a-InGaZnO (In:Ga:Zn = 1:3:6), Ga atom (bonded to 4 O; 3.47 Å from the defect) at interstitial H (charge -1; as a hydroxyl; nearest metals Zn at 2.2 Å, Zn at 2.4 Å, Ga at 2.4 Å, Zn at 2.7 Å and Zn at 2.8 Å) by r²SCAN (remark: not checked against measurements; a learned potential made the glass; metals trap two of the electrons, and in HSE06 such forms are almost never as stable as charge +1; includes a lasting rearrangement of the glass; without the cell's charged background, about 0.2 eV higher per unit of positive charge; with the core hole its sign may differ) => initial-state Ga 1s core-level shift (CLS) from the mean Ga binding energy in the defect-free film -0.47 eV, change in the atom's initial-state Ga 1s binding energy on introducing the defect 0.13 eV
gaseous Ni(OH)(dmamp), name: (1-dimethylamino-2-methyl-2-propoxo)(hydroxo)nickel by G0W0@ωB97X-D3(BJ)//ωB97X-D3(BJ) (remark: not checked against measurements) => ionisation energy of occupied level 43, counted from the highest, degenerate levels grouped 28.8 eV, ionisation energy of occupied level 44, counted from the highest, degenerate levels grouped 28.9 eV, ionisation energy of occupied level 45, counted from the highest, degenerate levels grouped 29.7 eV